{"formula": "CH2NH adsorbed on Al/Sc-terminated Al3Sc(111)", "xc": "RPBE//rev-vdW-DF2", "remark": "the same calculation in rev-vdW-DF2 missed its lab check", "chemisorption or physisorption energy (negative if bound) [eV]": -1.31, "formation energy taking CH₄(g), NH₃(g) and H₂(g) as reference states [eV]": 1.15}